With MACE-MPA-0 (machine-learned potential), we obtain for the (10-10) face of HfSc2B6 (space group P6/mmm, No. 191) (9.4 Å film) a γ_surf of 2.7 J/m2.
Calculations on the (11-20) face of AlCuZr (space group P-6m2, No. 187) (8.4 Å film) with DFT (r2SCAN) yield a γ_surf of 2.0 J/m2.
With DFT (r2SCAN), we obtain for the (001) face of CuLaGe2 (space group Cmcm, No. 63) (8.4 Å film) a γ_surf of 1.0 J/m2.
With DFT (LDA), we obtain for the (001) face of HgPb2S3 (space group C2/m, No. 12) (12.0 Å film) (remark: doubtful: it includes the strain energy of another functional's geometry) a γ_surf of 0.3 J/m2.